{"formula": "the reaction Si(CH3)2(CHCH2)* → Si(CH3)(CHCH2)* + CH3* on Cu(111)", "xc": "r2SCAN+rVV10//rev-vdW-DF2", "remark": "not checked against measurements", "reaction energy relative to isolated adsorbed species, without coadsorbate interactions [eV]": 0.80}
{"formula": "reaction Ru(cod)* + O* → Ru(cyclo[CCH2CH2CHCHCH2CH2CH])* + OH* on Ru(0001)", "case": "cod: 1,5-cyclooctadiene", "xc": "RPBE//rev-vdW-DF2", "remark": "this method puts whole depositions too far uphill", "reaction energy relative to isolated adsorbed species, without coadsorbate interactions [eV]": 0.58}